Simulation summary

The reaction Ru(tmm)(CO)3 → Ru(tmm)(CO)2* + CO (Ru(tmm)(CO)3 = tricarbonyl(trimethylenemethane)ruthenium) at a full inhibitor layer of acetylacetone (enol) (bound by Hacac + OH* → C5H7O2* + H2O; 3.3 per nm²) on amorphous HfO2 with 6.7 OH per nm² (1.19 nm² cell, gas at 10 Pa) was studied in transition-state theory on rev-vdW-DF2//r²SCAN+rVV10 (remark: not checked against measurements; from a constrained structure, not a true saddle; one patch of a glass that a learned potential made; with estimated vibrations), where its log10 of the rate constant of the reaction from the adsorbed state in s⁻¹ (250 °C) equals -26.9.
The reaction O-[C4H12NSi]* + Ru(dmpd)2 → O-Ru(dmpd)* + [C4H12NSi]dmpd (Ru(dmpd)2 = bis(2,4-dimethylpentadienyl)ruthenium) at a full inhibitor layer of bis(dimethylamino)dimethylsilane (bound by SiMe2(NMe2)2 + H* → SiC4H12N* + C2H7N; 0.7 per nm²) on methylated a-SiO2 representing SiOCH, with surface densities of 2.8 nm⁻² for Si-CH3 and 1.4 nm⁻² for OH (1.45 nm² cell, gas at 10 Pa) was studied in transition-state theory on optB88-vdW//r²SCAN+rVV10 (remark: not checked against measurements; from a constrained structure, not a true saddle; one patch of a glass that a learned potential made; the slab may have a lower form; with estimated vibrations), where its log10 of the rate constant of the reaction from the adsorbed state in s⁻¹ (250 °C) equals -30.4.
The reaction O-[C3H9Si]* + GaMe3 → O-GaMe2* + [C3H9Si]Me (GaMe3 = trimethylgallium) at a full inhibitor layer of (dimethylamino)trimethylsilane (bound by SiMe3(NMe2) + H* → SiC3H9* + C2H7N; 2.7 per nm²), less one molecule per cell, on amorphous Al2O3 with 7.2 OH/nm² (1.11 nm² cell, gas at 10 Pa) was studied in transition-state theory on ωB97M-V//r²SCAN+rVV10 (remark: not checked against measurements; an unconfirmed saddle; one patch of a glass that a learned potential made; the slab has a lower form; with estimated vibrations), where its log10 of the rate constant of the reaction from the adsorbed state in s⁻¹ (250 °C) equals -9.5.
Within transition-state theory on HSE06-D3(BJ)//r²SCAN+rVV10, the reaction N-H* + Hf(NO3)4 → N-Hf(NO3)3* + HNO3 at a full inhibitor layer of acetylacetone (enol) (bound by Hacac + NH2* → C5H7O2* + NH3; 3.4 per nm²) on amorphous Si3N4 with 4.3×10¹⁴ cm⁻² NH2 and 4.3×10¹⁴ cm⁻² NH (1.16 nm² cell, gas at 10 Pa) (remark: not checked against measurements; from a constrained structure, not a true saddle; its edge-sharing tetrahedra may be unusually reactive; one patch of a glass that a learned potential made; the slab has a lower form; with estimated vibrations) is found to have a log10 of the rate constant of the reaction from the adsorbed state in s⁻¹ (250 °C) of -39.5.
Within transition-state theory on optB88-vdW//r²SCAN+rVV10, the reaction [C6H13S]* + Ru(EtCp)2 → EtCp* + [C6H13S]Ru(EtCp) (Ru(EtCp)2 = bis(ethylcyclopentadienyl)ruthenium) at a full inhibitor layer of hexanethiol (bound by HexSH → C6H13S* + ½ H2; 5.6 per nm²), less one molecule per cell, on bare TiN(100) slab (1.78 nm² cell, gas at 10 Pa) (remark: not checked against measurements; from a constrained structure, not a true saddle; with estimated vibrations) is found to have a log10 of the rate constant of the reaction from the adsorbed state in s⁻¹ (250 °C) of -43.2.
The reaction [C4H9N]H* + HfCl4 → [C4H9N]HfCl3* + HCl at a full inhibitor layer of butylamine (bound by BuNH2 → C4H10N* + ½ H2; 6.1 per nm²) on W (110), bare (1.48 nm² cell, gas at 10 Pa) was studied in transition-state theory on rev-vdW-DF2//r²SCAN+rVV10 (remark: not checked against measurements; from a constrained structure, not a true saddle; with estimated vibrations), where its log10 of the rate constant of the reaction from the adsorbed state in s⁻¹ (250 °C) equals -31.8.
The reaction Ru(EtCp)2 → C14H17Ru* + H* (by C-H scission, with the H going to the surface's O; Ru(EtCp)2 = bis(ethylcyclopentadienyl)ruthenium) on Ru(0001) with O adatoms occupying 25% of the hcp hollow sites in a (2×2) array (1.01 nm² cell, gas at 10 Pa) was studied in transition-state theory on rev-vdW-DF2//r²SCAN+rVV10 (remark: this method missed its lab check on sticking probabilities; a higher saddle may lie on the way; crowded by its periodic images; the saddle covers only part of the step; with estimated vibrations), where its log10 of the rate constant of the reaction from the adsorbed state in s⁻¹ (250 °C) equals 8.2.
Within transition-state theory on optB88-vdW//r²SCAN+rVV10, the reaction BuSH → SH* + C4H9* (BuSH = butanethiol) on Ta (110), bare (1.23 nm² cell, gas at 10 Pa) (remark: r2SCAN+rVV10 missed its lab check on sticking probabilities; a lower path may exist; with estimated vibrations) is found to have a log10 of the rate constant of the reaction from the adsorbed state in s⁻¹ (250 °C) of 6.2.